When Y$_4$PTe$_2$S (space group P2/m, No. 10) is calculated with r²SCAN+rVV10, the DOS at E$_F$ with SOC is 0.36 per eV per atom.
We ran r²SCAN+U on NaLiMoF$_6$ (space group C2/c, No. 15) and found that its effective DOS N$_v$ (T = 300 K) is 1.7e+21 per cm³, its spacing between the uppermost valence band and the next one of like spin is 0.00 eV and its energy distance to the opposite-spin VBM is 2.63 eV.
When VPdPtAu (space group P4mm, No. 99) is calculated with r2SCAN meta-GGA, the average net Bader charge per V atom is 1.20 e, the average net Bader charge per Pd atom is -0.46 e, the average net Bader charge per Pt atom is -0.63 e and the average net Bader charge per Au atom is -0.11 e.
We ran r2SCAN meta-GGA on YIr$_2$Ge$_4$ (space group Pnma, No. 62) and found that its plasma frequency ω$_p$ is 2.95 eV, its root-mean-square Fermi velocity is 4.66 ×10⁵ m/s, its ρ$_0$ × λ is 28.7 ×10⁻¹⁶ Ω m², its minimum plasma frequency is 1.53 eV, its ħω_p (max) is 4.36 eV and its product of bulk resistivity and mean free path (ρ$_{0λ}$) along the optimal axis is 14.4 ×10⁻¹⁶ Ω m².